Simulation summary

1. LiPt (space group P-6m2): DFT (PBE) mean carrier speed at the Fermi energy 8.673 10⁵ m/s
2. TiTaSi2 (space group P4/mmm), on the lattice of TiTaAl2: r2SCAN meta-GGA (remark: doubtful) mean carrier speed at the Fermi energy 4.535 10⁵ m/s
3. CsCl-type CoAl, -2% axial strain in the [001] direction: optB86b-vdW (remark: doubtful) mean carrier speed at the Fermi energy 2.863 10⁵ m/s
4. AlCu (space group Pmma): DFT-LDA (remark: doubtful) mean carrier speed at the Fermi energy 7.646 10⁵ m/s
5. L12 ScGa3 (space group Pm-3m): DFT (PBE) (remark: doubtful) mean carrier speed at the Fermi energy 6.986 10⁵ m/s
6. MgAl (space group Fd-3m), fixed LiAl cell: r2SCAN meta-GGA (remark: doubtful) mean carrier speed at the Fermi energy 10.80 10⁵ m/s
7. RuPtAgTa (space group F-43m): DFT (PBEsol) mean carrier speed at the Fermi energy 4.719 10⁵ m/s, C11 246.8 GPa, C12 247.3 GPa, C44 127.4 GPa, direction-averaged ω_p 2.929 eV, directionally averaged resistivity–mean free path product 34.01 10⁻¹⁶ Ω m²
8. CaSn (space group Cmcm): optB88-vdW (remark: doubtful) mean carrier speed at the Fermi energy 3.950 10⁵ m/s
9. Ru3Ag (space group P4/mmm): DFT (PBE) (remark: doubtful) mean carrier speed at the Fermi energy 3.721 10⁵ m/s
10. Au2CuAl (space group I-4m2): DFT-LDA (remark: doubtful) mean carrier speed at the Fermi energy 9.860 10⁵ m/s
11. InGaP2 (space group P4/mmm): DFT (PBE) (remark: doubtful) mean carrier speed at the Fermi energy 6.412 10⁵ m/s
12. D022 VAl3 (space group I4/mmm), at 3 GPa: DFT (PBEsol) mean carrier speed at the Fermi energy 2.177 10⁵ m/s
13. Cu3Au-type Ni3Sn: LDA+SOC mean carrier speed at the Fermi energy 1.479 10⁵ m/s
14. ZrTaAl2 (space group P4/mmm): DFT-LDA (remark: doubtful) mean carrier speed at the Fermi energy 5.050 10⁵ m/s
15. hcp Mg: PBE+D3 (remark: doubtful) mean carrier speed at the Fermi energy 9.166 10⁵ m/s
16. cubic YSn3: DFT (PBE) mean carrier speed at the Fermi energy 6.927 10⁵ m/s
17. InSbNAs (space group P3m1), fixed InGaNAs cell: DFT (PBEsol) (remark: doubtful) mean carrier speed at the Fermi energy 6.007 10⁵ m/s
18. α-Ti (space group P63/mmc), pressure: 12 GPa: r2SCAN meta-GGA (remark: doubtful) mean carrier speed at the Fermi energy 3.189 10⁵ m/s
19. L1₁-ordered PtCu: DFT (PBEsol) mean carrier speed at the Fermi energy 7.469 10⁵ m/s, direction-averaged ω_p 7.019 eV, ab-plane unscreened plasma frequency 7.838 eV, c-axis Drude plasma frequency 4.992 eV, directionally averaged resistivity–mean free path product 8.250 10⁻¹⁶ Ω m², in-plane ρλ product 6.765 10⁻¹⁶ Ω m²
20. TaGa3 (space group I4/mmm), +1.2% biaxial strain in the (001) plane: DFT (PBE) (remark: doubtful) mean carrier speed at the Fermi energy 3.659 10⁵ m/s
21. CuAu3 (space group Pm-3m), on the lattice of LiAu3: DFT (PBEsol) mean carrier speed at the Fermi energy 8.267 10⁵ m/s, VRH shear modulus G 34.60 GPa, polycrystalline Young's modulus (Hill) 97.10 GPa, C11 195.4 GPa, C12 152.5 GPa, C44 47.72 GPa
22. HfAl2 (space group P6/mmm): PW91 mean carrier speed at the Fermi energy 5.792 10⁵ m/s
23. YGa2 (space group P6/mmm), -2.25% (11-20) biaxial strain, out-of-plane dimension fixed: DFT (PBEsol) mean carrier speed at the Fermi energy 6.303 10⁵ m/s, direction-averaged ω_p 4.954 eV, directionally averaged resistivity–mean free path product 14.09 10⁻¹⁶ Ω m², strain energy 12.86 meV atom⁻¹, average in-plane stress (σ_xx + σ_yy)/2 (tensile > 0) -4.767 GPa
24. TaVSi (space group P3m1): DFT-LDA (remark: doubtful) mean carrier speed at the Fermi energy 3.630 10⁵ m/s
25. AuCu3-type YIn3, pressure: 6 GPa: r2SCAN meta-GGA (remark: doubtful) mean carrier speed at the Fermi energy 6.963 10⁵ m/s
26. TiGe (space group P63/mmc): DFT-LDA (remark: doubtful) mean carrier speed at the Fermi energy 3.318 10⁵ m/s
27. CrB-type CaSi (space group Cmcm): DFT (PBE) (remark: doubtful) mean carrier speed at the Fermi energy 3.483 10⁵ m/s
28. SnS (space group P42/mmc), fixed PtS cell: DFT (PBE) (remark: doubtful) mean carrier speed at the Fermi energy 5.344 10⁵ m/s
29. ordered Ta0.5Nb0.5N (space group P4/mmm): DFT (PBEsol) (remark: doubtful) mean carrier speed at the Fermi energy 8.494 10⁵ m/s
30. TiTaAg2 (space group P-6m2), fixed TiTaCu2 cell: r2SCAN meta-GGA (remark: doubtful) mean carrier speed at the Fermi energy 2.939 10⁵ m/s
31. ScAl3 (space group Pm-3m), fixed RhAl3 cell: DFT (PBEsol) (remark: doubtful) mean carrier speed at the Fermi energy 8.616 10⁵ m/s
32. epsilon-TiH2 (space group I4/mmm), pressure: 6 GPa: DFT (PBEsol) (remark: doubtful) mean carrier speed at the Fermi energy 2.669 10⁵ m/s